Simulation summary

Calculations on TaCCl (space group Pmmn) with hybrid DFT (HSE06) yield a calculated band gap of 0.00 eV.
With hybrid DFT (HSE06), we obtain for Hg₂Br (space group C2/m) a calculated band gap of 0.57 eV.
Calculations on Rb₂OTe (space group P31m) with hybrid DFT (HSE06) yield a calculated band gap of 3.24 eV.
With hybrid DFT (HSE06), we obtain for Ba₂HfTiO₆ (space group Fm3̄m) a calculated band gap of 4.03 eV. When BaHf0.5Ti0.5O3 (alloy, amorphous) is measured, the optical gap is 4.6 eV (film, direct allowed transition fit, spectroscopic ellipsometry).
With hybrid DFT (HSE06), we obtain for LaSeBr (space group Pnma) a calculated band gap of 3.13 eV.
With hybrid DFT (HSE06), we obtain for Sm₂O₂S (space group P3̄m1) (remark: 4f levels left out) a calculated band gap of 3.96 eV.
Calculations on LaYO2Te (space group P4/nmm) with hybrid DFT (HSE06) yield a calculated band gap of 2.28 eV.
Calculations on Li₆WN₄ (space group P4₂/nmc) with DFT (r2SCAN) yield a calculated band gap of 3.57 eV.